DFT results

We ran DFT (LDA) on tetragonal In₂Co₃Ni₃C₂ (space group P4̄m2) (remark: doubtful: it includes the strain energy of another functional's geometry) and found that its E_form is -0.1 eV atom⁻¹. When orthorhombic Fe₇Pt₈Ni (space group Cmmm) (at 8 gigapascals) is calculated with DFT-PBEsol, the net magnetization is 1.4 Bohr magnetons per atom. We ran AM05 on rhombohedral ordered InAl₀.₅Ga₀.₅O₃ (space group R3) and found that its calculated minimum direct energy gap is 2.142 eV. We ran DFT (LDA) on monoclinic Cr₂Cl₅ (space group C2/c) (remark: doubtful: the gap is so narrow that the bands may be inverted) and found that its directionally averaged hole effective mass (harmonic mean) is 1.979 m0. When BaCaTi2O6 (space group Pm) (at 12 GPa) is calculated with hybrid DFT (HSE06), the calculated minimum direct energy gap is 3.555 eV. We ran SevenNet-l3i5 (machine-learned potential) on NaHZnP2O7 (space group P-1) (+3% uniaxial strain along [100]) and found that its E(ε) − E(0) is 1.550 meV/atom and its uniaxial stress (+ tensile, − compressive) is 1.253 GPa. When monoclinic Co₂InSb (space group P2₁) (+0.75% axial strain in the [001] direction) is calculated with DFT (r2SCAN) (remark: doubtful: the average over energy may be far from the value at the Fermi level itself, and can even change the other way), the D(E) averaged from about 0.2 eV below to about 0.2 eV above E_F is 0.561 states/eV per atom. When anatase-type tin dioxide (space group I4₁/amd) (+3% axial strain in the [001] direction) is calculated with rigid-ion Morse (force field), the E(ε) − E(0) is 5.481 meV/atom and the uniaxial stress (+ tensile, − compressive) is 4.350 GPa. We ran PET-OMAD-S (machine-learned potential) on tetragonal GeSc₂Se₂Te₂ (space group I4̄m2) (+3% axial strain in the [100] direction) and found that its average volume per atom is 26 Å^3/atom. When tetragonal ordered Hf₀.₅Zr₀.₅N (space group P4/mmm) is calculated with DFT-PBE (remark: without LO-TO splitting), the maximum zone-center phonon frequency (no LO-TO splitting) is 508 cm-1. We ran DFT (r2SCAN) on hexagonal SrGdCu₁₀ (space group P6/mmm) and found that its net magnetization is 0.6 Bohr magnetons per atom. We ran DFT (LDA) on monoclinic ordered CuGa₀.₅Al₀.₅O₂ (space group P2/m) (constrained to the Cu₂InAlO₄ lattice) and found that its calculated minimum direct energy gap is 1.074 eV.